Fe6NbTa (#123) by SevenNet-0 (machine-learned potential) => formation energy referenced to the Pm-3m phases of NbFe3 and TaFe3 -0.017 meV per atom